| Crystal | Symmetry | System | Theory | Surface energy per unit area [J/m^2] |
|---|---|---|---|---|
| Co1 Ir1 Si2 | P2_1, monoclinic | (100) slab, 13.7-Å-thick slab | PET-OMat-S (machine-learned potential) | 1.96 |